Computed values

Within PBEsol ΔSCF on r2SCAN+rVV10 geometries, a C atom (in C9H21O3Ti; bonded to 3 H and C; one of 6 alike) of the adsorbed product of the step O-H* + Ti(OiPr)4 → O-Ti(OiPr)3* + iPrOH on OH-terminated m-HfO2(-111) (terminal OH: 2.3 nm⁻², bridging OH: 2.3 nm⁻²) (coverage 0.76 per nm²) (remark: not checked against measurements; the product may have lower forms) is found to have a core-level C 1s binding-energy shift (relative to C bonded to 3 H and C in gaseous Ti(OiPr)4) of -0.46 eV.